DFT results

formula, space group, case, functional, surface energy [J/m²]
rhombohedral YRbSeS(0001) surface, "R3m, no. 160", -, r²SCAN+rVV10, 0.6
AgPd7O12, P2/m, (001) surface, DFT (r2SCAN), 1.2
AuHf30SnC15TeBr28, Cm, (001) surface, DFT (r2SCAN), 0.1
Sc5Zr2Ta3Os10, C2/m, (21-1) surface, DFT (r2SCAN), 3.0
beta′-Mg7Y(001) surface, -, -, DFT (r2SCAN), 0.7
CoSn2, I4/mcm, (100) surface, DFT (r2SCAN), 0.8
ScCuSb, R3m, (11-26) surface, DFT (r2SCAN), 1.2
hexagonal BeTa3B5(21-31) surface, "P-62m, no. 189", -, DFT (r2SCAN), 2.7